| Formula | System | Functional | Remark | Adsorption energy (negative if bound) [eV] |
|---|---|---|---|---|
| acetic acid adsorbed on β-Si3N4(0001) with 6.0 NH2 and 6.0 NH per nm² | adsorbed as the whole molecule, 0.67 per square nanometre | RPA+rSE@PBEsol//r2SCAN+rVV10 | not checked against measurements | -0.67 |